{"compound": "MoSe2 (molybdenum diselenide)", "space_group": "No. 157", "method": "r2SCAN+rVV10", "acceptor ionisation energy in the hydrogen-like model [meV]": 64.6, "effective acceptor Bohr radius aA [angstrom]": 5.6, "hydrogenic donor binding energy [meV]": 62.0, "hydrogenic donor radius [angstrom]": 5.6, "effective static dielectric constant seen by a point charge": 20.5}
{"compound": "LiCuMgSe2", "space_group": "P3m1", "method": "DFT (r2SCAN)", "acceptor ionisation energy in the hydrogen-like model [meV]": 121.3, "effective acceptor Bohr radius aA [angstrom]": 4.2, "hydrogenic donor binding energy [meV]": 10.1, "hydrogenic donor radius [angstrom]": 48.0, "effective static dielectric constant seen by a point charge": 14.8}
{"compound": "Bi2Se2S", "space_group": "No. 62", "method": "r2SCAN+rVV10", "acceptor ionisation energy in the hydrogen-like model [meV]": 7.3, "effective acceptor Bohr radius aA [angstrom]": 19.3, "hydrogenic donor binding energy [meV]": 1.8, "hydrogenic donor radius [angstrom]": 77.0, "effective static dielectric constant seen by a point charge": 52.5}
{"compound": "K3TlLa4Se8", "space_group": "No. 166", "method": "r2SCAN+rVV10", "acceptor ionisation energy in the hydrogen-like model [meV]": 42.2, "effective acceptor Bohr radius aA [angstrom]": 12.5, "hydrogenic donor binding energy [meV]": 83.0, "hydrogenic donor radius [angstrom]": 6.7, "effective static dielectric constant seen by a point charge": 13.9}
{"compound": "antiperovskite Li3SeF", "method": "DFT (r2SCAN)", "acceptor ionisation energy in the hydrogen-like model [meV]": 49.06, "effective acceptor Bohr radius aA [angstrom]": 7.6, "effective static dielectric constant seen by a point charge": 18.6}
{"compound": "molybdenite (molybdenum disulfide)", "space_group": "No. 194", "method": "r2SCAN+rVV10", "acceptor ionisation energy in the hydrogen-like model [meV]": 85.6, "hydrogenic donor binding energy [meV]": 72.3, "hydrogenic donor radius [angstrom]": 9.0, "effective static dielectric constant seen by a point charge": 11.1}
{"compound": "B2AsP", "space_group": "No. 122", "method": "DFT (r2SCAN)", "acceptor ionisation energy in the hydrogen-like model [meV]": 65.1, "effective acceptor Bohr radius aA [angstrom]": 12.0, "hydrogenic donor binding energy [meV]": 57.5, "hydrogenic donor radius [angstrom]": 13.2, "effective static dielectric constant seen by a point charge": 9.2}